How well do first-principles methods describe AgScSe2 (P212121)?

Density: calculated: r²SCAN 5.78 g/cm³; HSE06 5.751 g/cm³; r2SCAN+rVV10 5.88 g/cm³; r2SCANh 5.78 g/cm³ | measured: 5.33 g/cm³ (orthorhombic, AgErSe2 type, X-ray density)